Computed values

Task: estimate the LAK on r2SCAN geometries result for a Ga atom (neighbours O at 1.80, 1.81 and 1.85 Å; nearest metal In at 3.01 Å; 1.34 Å from the defect) at an O vacancy (charge +1; the missing O was bonded to 2 In and 1 Ga; nearest metals Ga at 1.3 Å, In at 1.9 Å, In at 2.7 Å, Ga at 3.3 Å and Zn at 3.6 Å) in low-density a-InGaZnO₄ model with ρ = 5.53 g·cm⁻³ (remark: not checked against measurements; a learned potential made the glass; the isotropic part lacks core polarization; this form is never the stable one in HSE06).
Answer: isotropic ⁶⁹Ga hyperfine coupling 859 MHz, principal ⁶⁹Ga hyperfine value (smallest in size) 801 MHz, principal ⁶⁹Ga hyperfine value (middle in size) 804 MHz and principal ⁶⁹Ga hyperfine value (largest in size) 972 MHz